DFT results

| compound | symmetry | functional | atomic volume [Å³ per atom] |
|---|---|---|---|
| In3 Sb2 Te6 Y1 | Cm | r2SCAN meta-GGA | 34.7 |